Task: estimate the hybrid DFT (HSE06) result for the N_O defect in amorphous InGaZnO4 with a low mass density of 5.24 g cm⁻³ (at an O site originally bonded to Zn at 1.99 Å, Zn at 2.00 Å, In at 2.05 Å, In at 2.16 Å) (remark: a learned potential made the glass; not checked against measurements, and a related check on crystals missed; a single hole may be bound too weakly; one site in one model).
Answer: trap depth Ec − Et (+1/0) 0.77 eV, trap depth Ec − Et (0/−1) 1.07 eV, trap level Et − Ev (+1/0) 1.64 eV and trap level Et − Ev (0/−1) 1.34 eV